[r2SCAN] Ta7NbC8 (P2/m), neutral C vacancy (site 3 of 4), 32-atom cell: density of states within about 0.4 eV of the Fermi level = 0.318 states/eV per atom
[PBEsol] rhombohedral Al3Pu (R-3m) (remark: not the ground state): density of states within about 0.4 eV of the Fermi level = 1.671 states/eV per atom, spin polarisation near the Fermi level = 72.41 %, largest spin moment on one atom = 4.802 μB
[SCAN+rVV10] trigonal MoHfN (P3m1), neutral Hf vacancy, supercell size: 27 atoms: density of states within about 0.4 eV of the Fermi level = 0.454 states/eV per atom
[r2SCAN] orthorhombic Au2CuAg5 (Pmm2): density of states within about 0.4 eV of the Fermi level = 0.268 states/eV per atom, energy of mixing from Ag5Cu3 and Ag5Au3 in the Pmm2 structure = -1.135 meV/atom